{"compound": "Sc2MgHf", "space_group": "P4/mmm, tetragonal", "method": "a learned potential, on slabs that it relaxed and DFT didn't", "mean surface energy of the equilibrium shape, from slabs that a learned potential relaxed and DFT didn't [J/m²]": 1.38, "share of the equilibrium shape on its main form of face, from slabs that a learned potential relaxed and DFT didn't [%]": 24, "flatness of the equilibrium shape, from slabs that a learned potential relaxed and DFT didn't": 1.23, "elongation of the equilibrium shape, from slabs that a learned potential relaxed and DFT didn't": 1, "sphericity of the equilibrium shape, from slabs that a learned potential relaxed and DFT didn't": 0.95}
{"compound": "Ca2Pd2Sn", "space_group": "C2/c, monoclinic", "method": "r²SCAN+rVV10", "bulk modulus [GPa]": 68}
{"compound": "Ca2AlF7", "space_group": "Pnma, orthorhombic", "system": "(010) face", "method": "r²SCAN", "surface energy [J/m2]": 0.44}
{"compound": "ordered In1.5Ga0.5O3", "space_group": "R-3, rhombohedral", "method": "r²SCAN", "energy of formation [eV/atom]": -1.89}
{"compound": "Ni3RhGa4", "space_group": "R3, rhombohedral", "method": "r²SCAN", "shear modulus [GPa]": 54, "Young's modulus [GPa]": 147}
{"compound": "AgCuCdGeSe4", "space_group": "I-4, tetragonal", "system": "(110) face", "method": "r²SCAN+rVV10", "surface energy [J/m2]": 0.64}
{"compound": "Ti4Cd2N", "space_group": "Fd-3m, cubic", "system": "(211) face", "method": "r²SCAN+rVV10", "surface energy [J/m2]": 1.55}
{"compound": "CaNi3", "space_group": "R-3m, rhombohedral", "method": "LDA", "energy of formation [eV/atom]": -0.19}
{"compound": "TaIr2Zn", "space_group": "I4/mmm, tetragonal", "system": "(112) face", "method": "r²SCAN", "surface energy [J/m2]": 2.29}
{"compound": "Mg4Ga2N", "space_group": "I41/amd", "method": "r²SCAN", "shear modulus [GPa]": 62, "Young's modulus [GPa]": 146}
{"compound": "Ba4Ti3O10", "space_group": "Fmm2", "method": "HSE06", "energy of formation [eV/atom]": -3.17}
{"compound": "ordered In0.5Al0.5Sb", "space_group": "P-4m2, tetragonal", "method": "derived from HSE06, and from the study of doping limits (r²SCAN+rVV10, against HSE06's band edges)", "span between the two doping limits [eV]": 1.90}
{"compound": "Tl3Mo10O30", "space_group": "C2/m, monoclinic", "method": "r²SCAN", "bulk modulus [GPa]": 51}
{"compound": "brownmillerite Ba2In2O5", "method": "G0W0 from r²SCAN (with r²SCAN's spin-orbit coupling added)", "calculated excess of the least direct gap over the band gap by G0W0 with spin-orbit coupling [eV]": 0.00}
{"compound": "PtSc7W12O48", "space_group": "P1, triclinic", "method": "r²SCAN", "density [g/cm³]": 4.66, "energy above competing phases [meV/atom]": 28, "cohesive energy [eV/atom]": 6.55}
{"compound": "ordered Ga0.75Al0.25P", "space_group": "I-42m, tetragonal", "method": "a search for surface states (r²SCAN)", "remark": "may differ on a face or cut of like energy", "calculated reach of empty surface states into the gap [eV]": 0.48, "calculated reach of filled surface states into the gap [eV]": 0.00, "calculated part of the gap that surface states fill [eV]": 0.48}